DFT results

## Pd$_{3}$Sn$_{2}$S$_{2}$ (No. 199)
GAM results
DOS within ~0.4 eV of E$_{F}$: 0.396 states/eV per atom

## TiNb$_{2}$N$_{3}$ (No. 187), neutral Nb vacancy (site 3 of 3), 48-atom simulation cell
OFR2 results
DOS within ~0.4 eV of E$_{F}$: 0.366 states/eV per atom

## V$_{3}$B$_{2}$ (No. 127), Sc atom occupying a vanadium lattice site (12-fold site), 1 of 18 replaced
r2SCAN+SOC results
DOS within ~0.4 eV of E$_{F}$: 0.448 states/eV per atom

## Sc$_{3}$MnS$_{4}$ (No. 221)
GGA-PBEsol results
DOS within ~0.4 eV of E$_{F}$: 0.471 states/eV per atom
spin polarization ratio near the Fermi energy: -31.72 %
G$_{Hill}$: 54.88 GPa
Hill Young's modulus E$_{H}$: 139.7 GPa
maximum zone-centre phonon frequency ω$_{max}$ of the modelled cell: 340.5 cm-1
highest spin magnetic moment among all atomic sites: 3.917 μ_B